Within r2SCAN, NiPtCu (space group I4mm) is found to have a volume-specific absorption cross-section σ_abs/V of a small sphere in H₂O (400–700 nm) of 16 μm²/μm³ and a volume-specific absorption cross-section σ_abs/V of a small sphere in H₂O (700–1350 nm) of 3.5 μm²/μm³. Within r2SCAN, Ti3CSe3 (space group P21/m) is found to have a volume-specific absorption cross-section σ_abs/V of a small sphere in H₂O (400–700 nm) of 13 μm²/μm³ and a volume-specific absorption cross-section σ_abs/V of a small sphere in H₂O (700–1350 nm) of 5.9 μm²/μm³. YHf2NiCu2Al3 (space group Amm2) was studied in r2SCAN, where its volume-specific absorption cross-section σ_abs/V of a small sphere in H₂O (400–700 nm) equals 15 μm²/μm³ and its volume-specific absorption cross-section σ_abs/V of a small sphere in H₂O (700–1350 nm) equals 6.0 μm²/μm³. Sc2RuAl (space group P4/mmm) was studied in r2SCAN, where its volume-specific absorption cross-section σ_abs/V of a small sphere in H₂O (400–700 nm) equals 12 μm²/μm³ and its volume-specific absorption cross-section σ_abs/V of a small sphere in H₂O (700–1350 nm) equals 5.8 μm²/μm³. ScRuZn4 (space group F-43m) was studied in r2SCAN, where its volume-specific absorption cross-section σ_abs/V of a small sphere in H₂O (400–700 nm) equals 6.8 μm²/μm³ and its volume-specific absorption cross-section σ_abs/V of a small sphere in H₂O (700–1350 nm) equals 2.6 μm²/μm³. Within r2SCAN, GdAl3C3 (space group P63/mmc) is found to have a volume-specific absorption cross-section σ_abs/V of a small sphere in H₂O (400–700 nm) of 8.3 μm²/μm³ and a volume-specific absorption cross-section σ_abs/V of a small sphere in H₂O (700–1350 nm) of 2.3 μm²/μm³. ScRu6P4 (space group P-6m2) was studied in r2SCAN, where its volume-specific absorption cross-section σ_abs/V of a small sphere in H₂O (400–700 nm) equals 11 μm²/μm³ and its volume-specific absorption cross-section σ_abs/V of a small sphere in H₂O (700–1350 nm) equals 3.9 μm²/μm³. Y2NiPt4Ga3 (space group P-4m2) was studied in r2SCAN, where its volume-specific absorption cross-section σ_abs/V of a small sphere in H₂O (400–700 nm) equals 23 μm²/μm³ and its volume-specific absorption cross-section σ_abs/V of a small sphere in H₂O (700–1350 nm) equals 5.1 μm²/μm³. Within r2SCAN, Rh2CrGa (space group P4/mmm) is found to have a volume-specific absorption cross-section σ_abs/V of a small sphere in H₂O (400–700 nm) of 13 μm²/μm³ and a volume-specific absorption cross-section σ_abs/V of a small sphere in H₂O (700–1350 nm) of 4.7 μm²/μm³. Within r2SCAN, Mg2Pd3Zn6 (space group P-1) is found to have a volume-specific absorption cross-section σ_abs/V of a small sphere in H₂O (400–700 nm) of 19 μm²/μm³ and a volume-specific absorption cross-section σ_abs/V of a small sphere in H₂O (700–1350 nm) of 3.5 μm²/μm³. Sr3Ir2C (space group C2/c) was studied in r2SCAN, where its volume-specific absorption cross-section σ_abs/V of a small sphere in H₂O (400–700 nm) equals 16 μm²/μm³ and its volume-specific absorption cross-section σ_abs/V of a small sphere in H₂O (700–1350 nm) equals 6.8 μm²/μm³. ZrMnNiAl5 (space group I4mm) was studied in r2SCAN, where its volume-specific absorption cross-section σ_abs/V of a small sphere in H₂O (400–700 nm) equals 12 μm²/μm³ and its volume-specific absorption cross-section σ_abs/V of a small sphere in H₂O (700–1350 nm) equals 4.3 μm²/μm³.